Computed values

Within PBEsol, a Ti–vacancy defect pair (Ti_Ni–V_Ni) in fcc Ni (in the lowest form on its migration path) is found to have a site-projected magnetic moment at the solute, μ_solute of -0.3 μ_B and a change in total magnetic moment due to the defect of -4.2 μ_B.